Computed values

Compound & Theory & Remark & Maximum zone-center phonon frequency (no LO-TO splitting) [1/cm] \\
\hline
NiAs-type ScTe & LDA & without LO-TO splitting & 238 \\